Computed values

According to GGA-PBE, F<sub>4</sub>MnNi (Cmmm, no. 65) (remark: doubtful) has an electron effective mass of 2.45 electron masses.
At the GGA-PBE level, HfO<sub>9</sub>Pb<sub>3</sub>TiZr (P3m1, no. 156) shows an electron effective mass of 1.46 electron masses.
At the LDA level, BInN<sub>2</sub> (P3m1, no. 156) shows an electron effective mass of 0.16 electron masses.
At the GGA-PBEsol level, hafnium silicate (HfSiO<sub>4</sub>) (Cmmm, no. 65) shows an electron effective mass of 0.52 electron masses.
According to GGA-PBE, Zr2As3PS12 (Pm) has an electron effective mass of 0.84 electron masses.
According to LDA, magnesium metagermanate (MgGeO<sub>3</sub>) (P4mm, no. 99) has an electron effective mass of 0.25 electron masses.
According to GGA-PBE, GeO<sub>8</sub>Si<sub>2</sub>Zr (P3, no. 143) has an electron effective mass of 0.76 electron masses.
According to GGA-PBE, wittichenite BiCu<sub>3</sub>S<sub>3</sub> ((100) biaxial strain, ε = -2.4%) has an electron effective mass of 0.50 electron masses.
According to GGA-PBEsol, BiIO<sub>2</sub>Sr (Cmcm, no. 63) (uniaxially strained by -1% along [100]) has an electron effective mass of 0.53 electron masses.
According to GFN1-xTB (tight binding), 39R-silicon carbide (R3m, no. 160) (under biaxial strain of +4.5% in the (0001) plane, other dimensions fixed) has an electron effective mass of 0.69 electron masses. In experiments on unstrained SiC (α, P63mc), the electron mass is 0.6 m_e (averaged effective mass).
At the GGA-PBE level, NbO<sub>10</sub>Ta<sub>3</sub> (Pm, no. 6) ((001) biaxial strain, ε = +3.6%) (remark: doubtful) shows an electron effective mass of 1.18 electron masses.
At the r²SCAN level, Al<sub>3</sub>Ga<sub>2</sub>N<sub>8</sub>Y<sub>3</sub> (Pm, no. 6) shows an electron effective mass of 0.27 electron masses.